Calculated properties

crystal & space group & case & theory & remark & result \\
\hline
alpha-quartz SiO2 & P3221 & As on Si's site next to B on Si's site & r2SCAN & - & E$_{bind}$ ((As$_{\mathrm{Si}}$–B$_{\mathrm{Si}}$) (q = +1) from As$_{\mathrm{Si}}$ (q = +1) + B$_{\mathrm{Si}}$ (q = 0), positive if bound) 0.42 eV; E$_{bind}$ ((As$_{\mathrm{Si}}$–B$_{\mathrm{Si}}$) (q = 0) from As$_{\mathrm{Si}}$ (q = +1) + B$_{\mathrm{Si}}$ (q = -1), positive if bound) 1.44 eV \\
Y2Al3Si2 & C2/m & (001) surface, ending in Si over Y & r2SCAN & - & vertical relaxation of surface silicon (negative towards the centre of the slab) 0.08 angstrom \\
Ga$_2$SiSe & No. 122 & point defect Se$_{\mathrm{i}}$ & HSE06 & further charges may be stable & (0/2-) transition level above the valence band 1.61 eV; (0/2-) transition level below the conduction band 0.14 eV \\
stibioclaudetite (SbAsO$_3$) & - & point defect Sn$_{\mathrm{Sb}}$ & r²SCAN+rVV10 with HSE06 band edges & - & unpaired electron count at charge +1 0.00; unpaired electron count at charge 0 1; unpaired electron count at charge -1 0.00 \\
VO(PO4) & P4/n & F on O's site, site 8g at 0.05 0.73 0.78 & r²SCAN+rVV10 with HSE06 band edges & further charges may be stable & 300 K emission peak width (FWHM) for capture of a VBM hole by the 0 charge state 0.69 eV \\
ferroelectric orthorhombic HfO$_2$ & - & V$_{\mathrm{O}}$-Sr$_{\mathrm{Hf}}$ & HSE06 & - & net spin magnetic moment m$_s$ at defect charge 0 0 μB; net spin magnetic moment m$_s$ at defect charge -1 1 μB; net spin magnetic moment m$_s$ at defect charge -2 0 μB; net spin magnetic moment m$_s$ at defect charge -4 0 μB \\
(100)-oriented Ba$_5$P$_4$ surface & No. 64 & P termination above 2 Ba, from the bulk band edges & r²SCAN+rVV10 & - & electron affinity χ 3.07 eV \\
wurtzite ZnO & No. 186 & Ga$_{\mathrm{Zn}}$-Cu$_{\mathrm{Zn}}$ & HSE06 & - & E$_{bind}$ ((Cu$_{\mathrm{Zn}}$–Ga$_{\mathrm{Zn}}$) (q = +1) from Cu$_{\mathrm{Zn}}$ (q = 0) + Ga$_{\mathrm{Zn}}$ (q = +1), positive if bound) 0.08 eV; E$_{bind}$ ((Cu$_{\mathrm{Zn}}$–Ga$_{\mathrm{Zn}}$) (q = 0) from Cu$_{\mathrm{Zn}}$ (q = 0) + Ga$_{\mathrm{Zn}}$ (q = +1) + e⁻, positive if bound) 0.33 eV \\